At the HSE06 level, the (11-20) face of Ti<sub>3</sub>NbC<sub>2</sub>N<sub>2</sub> [R3m] (t<sub>film</sub> = 7.6 Å) shows an E<sub>vac</sub> − E<sub>F</sub> of 3.36 eV.
According to r2SCAN, the (110) face of MnFe<sub>2</sub>Ni<sub>3</sub> [Amm2] (t<sub>film</sub> = 3.7 Å) has an E<sub>vac</sub> − E<sub>F</sub> of 3.87 eV.
At the mBEEF level, the (001) face of CoNi<sub>2</sub>Al<sub>2</sub> [I4/mmm] (t<sub>film</sub> = 7.2 Å) shows an E<sub>vac</sub> − E<sub>F</sub> of 4.64 eV.
At the WC level, the (001) face of Au<sub>2</sub>Pd<sub>3</sub>Sn<sub>2</sub> [C2/m] (t<sub>film</sub> = 13.0 Å) shows an E<sub>vac</sub> − E<sub>F</sub> of 4.66 eV.
According to PBEsol, the (100) surface of Ir8Pt [I4/mmm] (12.2 Å film) has an E<sub>vac</sub> − E<sub>F</sub> of 5.09 eV.
According to PBEsol, a slab model of the (001) surface of PtPd<sub>3</sub>Ag<sub>2</sub> (thickness t ≈ 8 Å (ordered-cell indices), Cd substitution at the outermost Ag sites) has an E<sub>vac</sub> − E<sub>F</sub> of 4.51 eV.
At the N12 level, the (110) face of Y<sub>5</sub>Te [P4/mmm] (t<sub>film</sub> = 10.7 Å) shows an E<sub>vac</sub> − E<sub>F</sub> of 2.67 eV.
At the BEEF-vdW level, a (11-20) film of Ni2AgIn2 (about 9 Å thick, with Co for the outermost Ag) shows an E<sub>vac</sub> − E<sub>F</sub> of 4.56 eV.
According to PBEsol, the (11-20) face of La<sub>2</sub>CoCuO<sub>6</sub> [R-3] (t<sub>film</sub> = 8.2 Å) has an E<sub>vac</sub> − E<sub>F</sub> of 5.33 eV.
At the LDA level, the (001) face of ZrGe<sub>3</sub> [Cmcm] (t<sub>film</sub> = 5.7 Å) shows an E<sub>vac</sub> − E<sub>F</sub> of 4.49 eV.
At the rev-vdW-DF2 level, a slab model of the (110) surface of TiPd<sub>2</sub>Sn (~9 Å thick) shows an E<sub>vac</sub> − E<sub>F</sub> of 4.59 eV.
According to PBEsol, the (100) surface of PtNi3Al4 [I4/mmm] (10.3 Å film) has an E<sub>vac</sub> − E<sub>F</sub> of 4.85 eV.
According to PBEsol, the (11-20) face of CoPt<sub>2</sub>Cu [R3m] (t<sub>film</sub> = 8.0 Å) has an E<sub>vac</sub> − E<sub>F</sub> of 5.02 eV.
According to r²SCAN+SOC, the (110) surface of Zr2AuB2 [Cmmm] (9.1 Å film) has an E<sub>vac</sub> − E<sub>F</sub> of 3.31 eV.
According to mBEEF, the (101) face of Ru<sub>2</sub>IrSi<sub>3</sub> [P4/mmm] (t<sub>film</sub> = 8.4 Å) has an E<sub>vac</sub> − E<sub>F</sub> of 4.70 eV.
At the HSE06 level, a (11-20) film of Sc2InS (about 9 Å thick (on the ordered crystal's own axes), with O for the outermost S) shows an E<sub>vac</sub> − E<sub>F</sub> of 2.93 eV.